At the r2SCAN+rVV10 level, monoclinic dioxomolybdenum(VI) nitrate (P2<sub>1</sub>/c, #14) shows a formation energy from the elements of -0.90 eV/atom.